When rhombohedral diindium trioxide (+1.5% biaxial strain in the (11-20) plane) is calculated with DD-RSH-CAM+SOC, the computed energy band gap is 3.62 eV. Measurements on unstrained In2O3 (corundum (α), R-3c) find an optical gap of 3.7 eV.
When the rubidium lead thallium bromide RbPbTlBr6 (P312, no. 149) (+1.5% biaxial strain in the (11-20) plane) is calculated with TASK, the computed energy band gap is 2.01 eV.
When the magnesium manganese oxide MgMn2O3 (Immm, no. 71) (on the lattice of MgCu2O3) is calculated with DFT-r2SCAN, the computed energy band gap is 0.00 eV.
When MgZnGe2As4 (I-4) is calculated with DFT-HSE06, the computed minimum direct band gap is 1.155 eV.
We ran DFT-r2SCAN on the lanthanum tungsten fluoride LaWF6 (Fm-3m, no. 225) and found that its lowest q = 0 optical phonon frequency ν_opt (minus sign if imaginary) is 43.42 1/cm.
When Mg2Zn3Se4Te (R3m, no. 160) is calculated with DFT-HSE06, the unit-cell edge length a is 4.156 Å, the c lattice constant is 51.50 Å, the density is 4.450 g/cc, the mean NN distance is 2.515 Å, the minimum first-shell distance around Se is 2.466 Å and the longest Se bond length in the first coordination shell is 2.576 Å.
We ran DFT-HSE06 on Na3TeO3F3 (R3, no. 146) and found that its computed minimum direct band gap is 4.587 eV.
We ran DFT-r2SCAN on the rubidium thallium niobium selenide RbTl2NbSe4 (I-42m, no. 121) and found that its formation energy is -0.92 eV per atom.
When the calcium mercury fluoride Ca3HgF8 (Pm-3m, no. 221) is calculated with DFT-r2SCAN, the orientationally averaged effective hole mass (harmonic average) is 2.336 mₑ, the modulus of rigidity (Hill average) is 37.41 GPa, the E_VRH is 99.13 GPa, the ω_max(Γ) of the simulation cell is 399.7 1/cm, the energy of mixing ΔE_mix (reference states: CaF2 and HgF2, both in space group Fm-3m) is 1.718 meV/atom and the Poisson's ratio (Voigt–Reuss–Hill average) is 0.325.
We ran DD-r2SCANH on the nickel tin fluoride NiSnF6 (R-3, no. 148) (-1% uniaxial strain along [0001]) and found that its largest atomic spin magnetic moment is 1.860 μ_B.
We ran DFT-r2SCAN on the mercury copper sulfide Hg2Cu3S5 (R3m, no. 160) and found that its electronic density of states near the Fermi level (within about 0.2 eV) is 0.643 states/eV per atom.
When the barium lanthanum tantalum oxide Ba2LaTaO6 (R-3, no. 148) is calculated with MACE-MPA-0 (machine-learned potential) (remark: doubtful: the cell's symmetry or starting geometry may have kept it from a lower structure), the lowest q = 0 optical phonon frequency ν_opt (minus sign if imaginary) is 26.88 1/cm.
We ran DFT-HSE06 on V3Au2 (I4/mmm) and found that its lowest q = 0 optical phonon frequency ν_opt (minus sign if imaginary) is 64.87 1/cm.
When intermetallic Ti5Al2 (C2/m, no. 12) (at 3 GPa) is calculated with DFT-PBEsol, the electronic density of states near the Fermi level (within about 0.2 eV) is 1.023 states/eV per atom.
We ran DFT-r2SCAN on Ta3MoSi2 (Fmm2) and found that its electronic density of states near the Fermi level (within about 0.2 eV) is 0.727 states/eV per atom, its ħω_p (directional average) is 3.806 eV and its direction-averaged ρλ is 12.98 10⁻¹⁶ Ω m².
We ran HISS on the silver vanadium telluride Ag3VTe4 (P-43m, no. 215) (-1% biaxial strain in the (110) plane) and found that its average volume per atom is 34.1 A^3/atom.